Calculated properties

Within r²SCAN+U, NiScGaO4 (nickel scandium gallium oxide) in Imma is found to have a mean on site force constant (Ni) of 195 N/m, a mean on site force constant (Sc) of 278 N/m, a mean on site force constant (Ga) of 315 N/m and a mean on site force constant (O) of 218 N/m. Ba3La2C5O15F2 in C2/m was studied in r2SCAN, where its highest polar longitudinal frequency equals 1551 cm-1.